Calculated properties

r²SCAN+rVV10 predicts that an S atom (bonded to H and C, and to Al of the surface) of intact adsorbed EtSH on clean α-Al$_{2}$O$_{3}$(0001) (adsorbed at a surface density of 0.73 × 10¹⁴ per cm²) has a d(S–H) of 1.35 Å, a d(S–C) of 1.84 Å, a S(adsorbate)-Al(surface) bond distance of 2.41 Å and a height along the surface normal, measured from the adsorbate-free slab's topmost heavy atom of 2.7 Å.